Computed values

pre-reactive complex for the silylation reaction AlCl3 + SiH2Cl2 → Al(SiHCl2)Cl2 + HCl in the gas phase, multiplicity: singlet / ωB97M-V//ωB97X-D3(BJ) (remark: not checked against measurements) / 298 K enthalpy referenced to the isolated reactants -43.7 kJ mol⁻¹
pre-reaction complex of the gas-phase protolysis CuCl + H2O2 → Cu(OOH) + HCl, multiplicity: singlet / ωB97M-V//ωB97X-D3(BJ) (remark: not checked against measurements) / 298 K enthalpy referenced to the isolated reactants -93.3 kJ mol⁻¹
reactant complex of the gas-phase abstraction Ni(EtCp)2 + OH → Ni(cyclo[C(CHCH3)CHCHCHCH])(EtCp) + H2O, spin multiplicity 2 / PBE0-D3(BJ)//ωB97X-D3(BJ) (remark: not checked against measurements) / 298 K enthalpy referenced to the isolated reactants -110.2 kJ mol⁻¹
pre-reactive complex for MoF6 + Si(NH2)4 → Mo(NHSi(NH2)3)F5 + HF (gas phase), singlet; second reactant: a molecular model of an amino group; surface modeled: silicon nitride / PW6B95-D3(BJ)//ωB97X-D3(BJ) (remark: not checked against measurements) / 298 K enthalpy referenced to the isolated reactants -65.5 kJ mol⁻¹
the reactant complex of the gas-phase insertion AlH(CH3)2 + SiH2 → Al(SiH3)(CH3)2, singlet / ωB97M-V//ωB97X-D3(BJ) (remark: not checked against measurements) / 298 K enthalpy referenced to the isolated reactants -135.7 kJ mol⁻¹
the product complex of the gas-phase silylation Pt(CH2CHCH2)2 + SiH4 → Pt(CH2CHCH2)(SiH3) + CH3CHCH2, singlet / ωB97M-V//ωB97X-D3(BJ) (remark: not checked against measurements) / 298 K enthalpy referenced to the isolated reactants -113.2 kJ mol⁻¹
reactant complex for the gas-phase reaction of Si(OCH3)3(CH2CH2CH3) with Si(OH)(CH3)(OSiH3)2 to give Si(CH3)(OSiH3)2(OSi(OCH3)2(CH2CH2CH3)) and CH3OH, singlet; second reactant: a molecular model of a silanol beside a methyl; surface modeled: a low-k organosilicate / r²SCAN-D4//ωB97X-D3(BJ) (remark: not checked against measurements) / 298 K enthalpy referenced to the isolated reactants -48.0 kJ mol⁻¹
intermediate in the gas-phase formation of MoH(O)2Br and BH2Br from MoO2Br2 and BH3 via ligand exchange, spin singlet, original and newly formed bonds coexisting / PBE0-D3(BJ)//ωB97X-D3(BJ) (remark: not checked against measurements) / 298 K enthalpy referenced to the isolated reactants -60.5 kJ mol⁻¹
gas-phase H + WO2Cl2 abstraction product complex before dissociation into WO2Cl and HCl, spin multiplicity 2 / r²SCAN-D4//ωB97X-D3(BJ) (remark: not checked against measurements; strong spin-orbit coupling is left out) / 298 K enthalpy referenced to the isolated reactants -4.2 kJ mol⁻¹
product-side complex along the gas-phase abstraction path from TiI4 + SiH3 to TiI3 + SiH3I, spin multiplicity 2 / r²SCAN-D4//ωB97X-D3(BJ) (remark: not checked against measurements) / 298 K enthalpy referenced to the isolated reactants -81.7 kJ mol⁻¹
complexed product pair [WCl4···SiCl(NH2)3] from the reaction of WCl5 with Si(NH2)3 in the gas phase, triplet; second reactant: a molecular model of a K centre, which is a threefold Si with an unpaired electron; surface modeled: silicon nitride / PBE0-D3(BJ)//ωB97X-D3(BJ) (remark: not checked against measurements; strong spin-orbit coupling is left out) / 298 K enthalpy referenced to the isolated reactants -340.1 kJ mol⁻¹
product complex of the gas-phase ligand exchange Rh(hfac)(CO)2 + AlH3 → RhH(CO)2 + AlH2(hfac), singlet; hfac: hexafluoroacetylacetonate / ωB97M-V//ωB97X-D3(BJ) (remark: not checked against measurements) / 298 K enthalpy referenced to the isolated reactants -266.1 kJ mol⁻¹
product complex of the gas-phase reaction Al(CH3CH(CH3)O)(CH3)2 + SiCl(OSiH3)3 → Al(CH3)2Cl + Si(OSiH3)3(OCH(CH3)2), singlet; second reactant: a molecular model of a chloride; surface modeled: silica / PBE0-D3(BJ)//ωB97X-D3(BJ) (remark: not checked against measurements) / 298 K enthalpy referenced to the isolated reactants -147.9 kJ mol⁻¹
reactant complex for the gas-phase reaction of Al(CH3)3 with Si(O)(OSiH3)2 to form Al(OSi(CH3)(OSiH3)2)(CH3)2, singlet; second reactant: a molecular model of a silanone, which is an Si=O; surface modeled: silica / r²SCAN-D4//ωB97X-D3(BJ) (remark: not checked against measurements) / 298 K enthalpy referenced to the isolated reactants -30.3 kJ mol⁻¹
initial complex of MoF5 with SiH2Cl2 on the gas-phase ligand-exchange pathway to MoClF4 + SiH2ClF, spin multiplicity 2 / PW6B95-D3(BJ)//ωB97X-D3(BJ) (remark: not checked against measurements) / 298 K enthalpy referenced to the isolated reactants -31.6 kJ mol⁻¹
the reactant complex of the gas-phase oxidative addition Ru(CH2CHCHCH2)(CO)2 + HI → RuH(CH2CHCHCH2)I(CO)2, singlet / r²SCAN-D4//ωB97X-D3(BJ) (remark: not checked against measurements) / 298 K enthalpy referenced to the isolated reactants -61.1 kJ mol⁻¹